Computed values

| Compound | Space group | System | experimental value | Functional | Remark | EA [eV] |
|---|---|---|---|---|---|---|
| alpha-V2O5 | - | (010)-oriented surface, 17.3 Å film | V2O5 (Pmmn): electron affinity 6.46 eV | PBE | - | 5.59 |
| Al3As2Sb | No. 156 | (11-20)-oriented surface, 4.2 Å film | - | HSE06@PBE | - | 3.40 |
| BeMgO2 | P3m1 | (11-20) surface, 7.6 Å film | - | HSE06@PBE | - | 1.69 |
| ordered Mg0.5Zn0.5Se | No. 160 | (11-20)-oriented surface, 4.1 Å film | - | r2SCAN | - | 3.09 |
| ZnTe | No. 216 | (110)-oriented surface, 19.3 Å film | ZnTe (F-43m): electron affinity 3.5 eV (approximate value) | HSE06@PBE | - | 3.15 |
| NiSn3O4 | - | sheet | - | HSE06 | doubtful | 3.35 |
| FeOCl-type ZrNBr | - | nanosheet, 2 layers | - | PBE+D3(BJ) | - | 4.56 |
| ordered AlSe0.5S0.5 | No. 160 | nanosheet, 1 layer | - | PBEsol+D3 | - | 3.99 |
| BN | No. 187 | nanosheet, 4 layers | BN (cubic, F-43m): electron affinity -0.3 eV | LDA | doubtful | 1.98 |
| Li2GeO3 | Cmc21 | (110) surface, 9.5 Å film | - | PBE | - | 2.40 |
| CdTeMoO6 | No. 113 | nanosheet, 1 layer | - | LDA | - | 5.19 |
| ordered GaP0.5As0.5 | No. 12 | (100)-oriented surface, 6.6 Å film | - | PBE | - | 3.87 |